Calculated properties

orthorhombic BaSiO3 in P2_12_12_1, N_O, 4a (0.18, 0.28, 0.54), allowed μ_i giving the lowest defect ΔH_f; r2SCAN with HSE06 band edges; defect formation energy of the +1 charge state for E_F at the valence band edge 1.60 eV; defect formation energy of the 0 charge state for E_F at the valence band edge 2.37 eV; defect formation energy of the -1 charge state for E_F at the valence band edge 4.73 eV
2H-GaP, Si_Ga, in the growth limit that most favours this defect; r2SCAN with HSE06 band edges (remark: further charges may be stable); defect formation energy of the +1 charge state for E_F at the valence band edge -0.74 eV; defect formation energy of the -1 charge state for E_F at the valence band edge 3.46 eV
Rb2Te3 in Pnma, O on Te's site, site 4c at 0.24 0.25 0.78, in the growth that favours it most; r2SCAN+rVV10 with HSE06 band edges (remark: further charges may be stable); defect formation energy of the +1 charge state for E_F at the valence band edge 0.87 eV; defect formation energy of the 0 charge state for E_F at the valence band edge 1.23 eV; defect formation energy of the -1 charge state for E_F at the valence band edge 2.37 eV; defect formation energy of the -2 charge state for E_F at the valence band edge 3.36 eV
4H-AlN in P6_3mc, V_N, 2a (0, 0, 0.31), allowed μ_i giving the lowest defect ΔH_f; r2SCAN with HSE06 band edges; defect formation energy of the +3 charge state for E_F at the valence band edge -2.94 eV; defect formation energy of the +2 charge state for E_F at the valence band edge -2.17 eV; defect formation energy of the +1 charge state for E_F at the valence band edge -1.08 eV; defect formation energy of the 0 charge state for E_F at the valence band edge 3.06 eV; defect formation energy of the -1 charge state for E_F at the valence band edge 7.87 eV; defect formation energy of the -2 charge state for E_F at the valence band edge 13.36 eV
chalcopyrite AgInSe2 in I-42d, V_Ag, in the growth limit that most favours this defect; r2SCAN+rVV10 with HSE06 band edges; defect formation energy of the 0 charge state for E_F at the valence band edge 0.72 eV; defect formation energy of the -1 charge state for E_F at the valence band edge 0.77 eV
chalcopyrite CuGaS2, Si_Ga, in the growth limit that most favours this defect; r2SCAN with HSE06 band edges (remark: further charges may be stable); defect formation energy of the +1 charge state for E_F at the valence band edge -0.45 eV; defect formation energy of the -1 charge state for E_F at the valence band edge 3.78 eV
BaMgTe2 in Pnma, Te vacancy, site 4c at 0.13 0.25 0.75, in the growth that favours it most; r2SCAN+rVV10 with HSE06 band edges; defect formation energy of the +2 charge state for E_F at the valence band edge -1.45 eV
defect-spinel Al2S3, Mg_Al, 8e position (0, 0.25, 0.2), grown under conditions most conducive to this defect; r2SCAN with HSE06 band edges (remark: further charges may be stable); defect formation energy of the 0 charge state for E_F at the valence band edge 0.90 eV; defect formation energy of the -1 charge state for E_F at the valence band edge 1.45 eV
rhombohedral CdZnTe2 in R3m, Te_Zn, in the growth limit that most favours this defect; r2SCAN+rVV10 with HSE06 band edges; defect formation energy of the +2 charge state for E_F at the valence band edge 1.20 eV; defect formation energy of the +1 charge state for E_F at the valence band edge 1.18 eV; defect formation energy of the 0 charge state for E_F at the valence band edge 1.54 eV; defect formation energy of the -1 charge state for E_F at the valence band edge 2.69 eV; defect formation energy of the -2 charge state for E_F at the valence band edge 3.88 eV
Cu2HgSnSe3S in Cm, F on S's site, in the growth that favours it most; r2SCAN with HSE06 band edges (remark: further charges may be stable); defect formation energy of the +1 charge state for E_F at the valence band edge 0.67 eV; defect formation energy of the -1 charge state for E_F at the valence band edge 2.22 eV
rhombohedral BiSbTe3 in R3m, V_Te, 3a (0, 0, 0.82), allowed μ_i giving the lowest defect ΔH_f; r2SCAN+rVV10 with HSE06 band edges (remark: further charges may be stable); defect formation energy of the +2 charge state for E_F at the valence band edge 0.57 eV; defect formation energy of the 0 charge state for E_F at the valence band edge 1.41 eV
Ge2SeS in Pmc21, V on Ge's site, site 2b at 0.5 0.36 0.25, in the growth that favours it most; r2SCAN+rVV10 with HSE06 band edges (remark: further charges may be stable); defect formation energy of the -3 charge state for E_F at the valence band edge 5.93 eV